- amorphous InGaZnO4 of low density (5.24 g/cm³), Ga atom (bonded to 4 O; 3.73 Å from the defect) at an O vacancy holding one H (charge -1; as H on metal; the missing O was bonded to 2 In and 2 Zn; nearest metals In at 1.5 Å, In at 2.1 Å, Zn at 2.5 Å, Zn at 2.6 Å and Ga at 3.9 Å): HSE06 on r2SCAN geometries (remark: such values missed their lab check; a learned potential made the glass; metals trap two of the electrons, and in HSE06 such forms are almost never as stable as charge +1) ⁷¹Ga quadrupole coupling C_Q (eQV_zz/h) 14.7 MHz